Computed values

We ran r2SCAN meta-GGA on an O atom (of a hydroxyl; neighbours Ga at 1.87 Å (which has 4 O), Zn at 2.01 Å (4 O); H at 0.969 Å; 0.97 Å from the defect) at interstitial H (charge -1; as a hydroxyl; nearest metals Ga at 2.4 Å, Zn at 2.5 Å, Zn at 2.9 Å, Zn at 2.9 Å and Ga at 3.1 Å) in amorphous InGaZnO4 generated with a cooling rate of 3 K/ps (remark: such values missed their lab check; a learned potential made the glass; metals trap two of the electrons, and in HSE06 such forms are almost never as stable as charge +1) and found that its quadrupole coupling C_Q of ¹⁷O is -7.03 MHz and its field-gradient asymmetry η is 0.75.